Computed values

r²SCAN+rVV10 predicts that SiCl4 on clean Ni(111) (molecularly adsorbed at 1.20 per nm²) (remark: at best metastable, as a reacted form is lower in r2SCAN+rVV10) has a shortest nonbonded distance from adsorbate Cl to surface Ni of 3.08 Å and a largest change in Si-Cl bond length on adsorption of 0.005 Å.